r²SCAN gives AuAsO2 (P21/m) (+1.6% (001) biaxial strain, out-of-plane dimension fixed) (remark: doubtful: this method may have relaxed the cell to another structure than the given one; without LO-TO splitting) a highest zone-center phonon frequency of 746 cm⁻¹. optPBE-vdW predicts that VPt2Se4Te2 (C2/m) has a net magnetic moment of 0.17 μB per atom. BEEF-vdW predicts that CoPtSi4 (P4/mmm) (pressure: 12 GPa) has a density of states within about 0.2 eV of the Fermi level of 0.207 states/eV per atom. HSE06 gives Nb2Ru (P-3m1) (remark: without LO-TO splitting) a highest zone-center phonon frequency of 255 cm⁻¹. HSE06+BSE predicts that GaNbO4 (F-43m) has a binding energy of the lowest direct exciton of 2.475 eV, an energy of the lowest bright exciton of 4.343 eV and a refractive index at 589 nm with excitons of 1.712. BEEF-vdW gives YScZr (P3m1) a formation energy of 0.09 eV per atom. PET-OMAD-S (machine-learned potential) predicts that AuIn2 (Fm-3m) (+1.6% strain along [111], no Poisson relaxation) has a lowest optical phonon at the zone centre (negative if imaginary) of 110.6 cm⁻¹. HSE06 gives Sr2GaPO6 (Fm-3m) a calculated smallest direct gap of 2.894 eV. r²SCAN gives Ba2TiNbO6 (Fm-3m) (pressure: 6 GPa) a density of states within about 0.2 eV of the Fermi level of 0.211 states/eV per atom. HSE06 predicts that NiCu2Sn2 (P-6m2) has a lowest optical phonon at the zone centre (negative if imaginary) of 86.13 cm⁻¹. OFR2 gives inverse Heusler Mn2CoSi (F-43m) (remark: doubtful) a formation energy of -0.40 eV per atom. HSE06+D3 predicts that PbCdBr2I2 (C2/m) (+2.25% shear strain between [010] and [001]) has a calculated band gap of 3.38 eV. r²SCAN gives B2 LiPd (biaxial ε∥ = +1%, (111) plane) a density of states within about 0.2 eV of the Fermi level of 0.300 states/eV per atom, a mean Fermi velocity of 8.452 10⁵ m/s, an energy relative to the unstrained cell of 1.202 meV/atom and a mean in-plane stress, positive in tension of 1.516 GPa. optPBE-vdW predicts that Al2PSb (P-4m2) (biaxial ε∥ = -2%, (110) plane) has an energy relative to the unstrained cell of 6.587 meV/atom and a mean in-plane stress, positive in tension of -2.101 GPa. PET-MAD-S 1.6 (machine-learned potential) gives InAsSSe3 (P1) a formation energy of -0.29 eV per atom. GGA-PBEsol predicts that rock-salt SnAs (Fm-3m) (at 2 GPa) has a density of states within about 0.2 eV of the Fermi level of 0.304 states/eV per atom, a mean Fermi velocity of 15.37 10⁵ m/s, a shear modulus (Hill average) of 37.46 GPa, a Young's modulus (Hill average) of 97.72 GPa, an elastic constant C11 of 182.8 GPa and an elastic constant C12 of 33.48 GPa.